First-principles data

vdW-DF3-opt1 run on TiSi₄C₅ [I-4] finished: volume = 11 Å³ per atom
r2SCAN run on Sc₃WZn₂ [P4/mmm] finished: volume = 19 Å³ per atom